First-principles data

We ran RPBE//r2SCAN+rVV10 on the reaction Si(nBu)(OH)3 → C4H11O3Si* + H* (by O-H scission, with the H going to the surface's N; Si(nBu)(OH)3 = butyltrihydroxysilane) on TiN(100) (clean surface) (1.16 nm² cell) (remark: not checked against measurements) and found that its reaction energy (from the separated reactants to the adsorbed products) is -0.05 eV. We ran optB88-vdW//rev-vdW-DF2 on the reaction CH3C(C)NCCHN* → CH3C(C)NC* + HCN* on Al/Co-terminated CoAl(110) (remark: not checked against measurements; the program warned about an electronic state) and found that its reaction energy (each species adsorbed separately) is -0.35 eV. We ran RPBE//rev-vdW-DF2 on the reaction CHCCH* → CHC* + CH* on Ru(10-11) (remark: not checked against measurements) and found that its reaction energy (each species adsorbed separately) is -0.72 eV. We ran r2SCAN+rVV10//rev-vdW-DF2 on the bond scission of adsorbed CH3NHC that gives CH3NC* and H* on rhodium (111) (remark: not checked against measurements; the slab's lower magnetic state isn't used) and found that its reaction energy (each species adsorbed separately) is 0.31 eV. We ran RPBE//rev-vdW-DF2 on the reaction PhEt* → cyclo[C(CHCH3)CHCHCHCHCH]* + H* on Mo(111) (PhEt: ethylbenzene) (remark: not checked against measurements) and found that its reaction energy (each species adsorbed separately) is -0.50 eV. When the reaction Si-N + H2O → Si-OH + H-N of one molecule with one Si-N bond in non-crystalline SiBCN with 8 atom % H (represented by Si28B24N54C8H10) (at one 1.84 Å bond picked for a low transition state, with the attacked Si bonded to 4 N, and the leaving N to 3 Si at angles of 108° and 129° to the bond) is calculated with PBE0-D3(BJ) on r2SCAN+rVV10 geometries (remark: the same calculation in r2SCAN+rVV10 missed its lab check on reaction energies; the glass is a bond-switching model; this glass's gap and easiest reactions may be those of defects), the reaction energy (from the free gas and the empty glass, negative if favourable) is -2.14 eV. When the bond scission of adsorbed CH2NH2 that gives CHNH2* and H* on nickel (111) is calculated with RPBE//rev-vdW-DF2 (remark: not checked against measurements), the reaction energy (each species adsorbed separately) is 0.14 eV. We ran ωB97M-V//r2SCAN+rVV10 on the reaction N-H* + AlHMe2 → N-AlHMe* + CH4 (AlHMe2 = hydridodimethylaluminium) on non-crystalline Si3N4 with 4.3 surface NH2 and 4.3 surface NH per square nanometer (1.16 nm² cell) (remark: not checked against measurements; its edge-sharing tetrahedra may be unusually reactive; one patch of a glass that a learned potential made; the slab has a lower form) and found that its reaction energy (from the separated reactants to the adsorbed products) is -2.17 eV, its reaction energy (from the separated reactants to the separated products) is -1.97 eV and its desorption energy of the gaseous product is 0.21 eV.